Calculated properties

[the Boltzmann equation for a metal (r2SCAN, scaled by Ziman's formula, with PBEsol's spin-orbit correction)] tantalum digermanide (TaGe₂) (No. 180): phonon-limited resistivity at 77 K by Ziman's formula in r2SCAN, with any correction for spin-orbit coupling = 6.86 μΩ cm